Computed values

[PBEsol+D3(BJ)] chalcopyrite CdSnAs2(110) [I-42d], 4.3 Å thin film: E_vac − E_VBM = 5.31 eV
[PBE] ordered GeS0.5Te0.5(010) [Cm], 8.1 Å thin film: E_vac − E_VBM = 4.94 eV
[r2SCAN] Si3C2Ge [Imm2], (100) surface, 6.5 Å film (remark: doubtful: it includes the strain energy of another functional's geometry): surface energy γ = 1.55 J/m^2
[LDA] B1 RbCl(001), 6.5 Å thin film (remark: doubtful: it includes the strain energy of another functional's geometry): surface energy γ = 0.17 J/m^2